Computed values

* trigonal TaMoSi2C4 in #156, P3m1 order with 30% unlike pairs: DFT-PBEsol formation energy per atom 0.2 eV atom⁻¹
* SmMn4Cu3O12 in Im-3: PBE+U formation energy per atom -1.8 eV atom⁻¹
* GaAl3B2N6 in P3m1: DFT (r2SCAN) formation energy per atom -1.1 eV atom⁻¹
* monoclinic C2ZnN2Se2 in #14: HSE06+D3(BJ) (remark: doubtful: it includes the strain energy of another functional's geometry) formation energy per atom 0.3 eV atom⁻¹